* gaseous neopentane, C atom (bonded to 3 H and C; one of 4 alike), free molecule: CCSD(T) with a fixed core hole on r2SCAN+rVV10 geometries C 1s binding energy shift relative to C bonded to 4 H in gas-phase CH4 -0.52 eV
* amorphous InGaZnO4 (quenching rate = 270 K/ps) with one O atom replaced by F, O site originally coordinated by two Zn at 1.87 and 1.98 Å and two In at 2.08 and 2.22 Å: HSE06 (relaxed in HSE06) (remark: a learned potential made the glass; not checked against measurements; one site in one model) reaction energy ΔE for V_O (charge 0) + ½F2 → filled site (charge +1) with E_F at the conduction band minimum (negative if favourable) -4.84 eV, reaction energy ΔE for V_O (charge +2) + ½F2 → filled site (charge +1) with E_F at the conduction band minimum (negative if favourable) -5.59 eV
* wurtzite AlN [P63mc], B on Al's site next to interstitial N, charge +2, Cs symmetry, local vibrational mode: the 3rd highest of 5: r2SCAN tilt of the defect B atom's oscillation direction away from the c-axis 58 deg
* Ho-doped polar orthorhombic Hf0.5Zr0.5O2 (Pca2₁) with Ho on 6.25% of cation sites and charge-compensating vacancies on 1.56% of O sites, unstressed, one Hf15Zr15Ho2O63 SQS, uniform polarization inversion, polar → tetragonal → reversed polar: r2SCAN+rVV10 (remark: not checked against measurements) polarisation switching barrier 46.6 meV per formula unit, ΔE between final and initial polarization states, E_final − E_initial, with dopants kept on their original sites 16.2 meV per formula unit, spontaneous polarization P_s (half the switched charge along c) 48.9 μC cm⁻²
* bare (111)-oriented aluminum surface, Pt atom (in C3H9Pt; bonded to 3 C, and to 4 Al of the surface) of reacted Pt(MeCp)Me3 (split into C3H9Pt (on Al) and C6H7 (on Al)), θ = 0.91 nm⁻²: PBEsol ΔSCF on r2SCAN+rVV10 geometries (remark: its lab check passed, but had no case like this; its calibration, in a metal, may not carry over; other products may be lower; less sure for a transition metal in a compound) Pt 4f7/2 binding energy (referenced to the Fermi level, calibrated to one measured line) 72.61 eV
* loss of one H atom from adsorbed CH2 to the Co/Si-terminated CoSi2(110) surface, leaving CH* and H*: harmonic transition-state theory on rev-vdW-DF2 (remark: this method missed its lab check on barriers; a much lower path may exist) log10(k_1/s⁻¹), forward step, T = 200 °C 0.5, log10(k_1/s⁻¹), forward step, T = 300 °C 2.7, log10(k_1/s⁻¹), forward step, T = 400 °C 4.3, log10(k_rev/s⁻¹) at 300 °C, per site at unit coverages 5.7
* alpha-Al2O3 [R-3c], Mg on Al's site next to interstitial Cu, in its lowest form at each charge: HSE06 (remark: the supercell may bias an open shell's anisotropy; not checked against measurements) lowest diagonal component of the elastic dipole tensor in its principal axes, for charge state +1 and a Fermi level at the valence band edge (positive if it swells the crystal) 11.3 eV, median eigenvalue of P_ij for q = +1 and E_F = E_v (positive = lattice expansion) 15.6 eV, highest principal component of the elastic dipole tensor, P_max (charge state +1, Fermi level at the valence band maximum, positive for expansion of the host) 37.3 eV
* single Mn adatom on TiN(111) with 1 ML of F occupying the sites of the next N layer, not reacted with the substrate: r2SCAN+rVV10 (remark: this method missed its lab check; an idealized termination) adsorption energy relative to the isolated gas-phase atom (positive = exothermic) 0.15 eV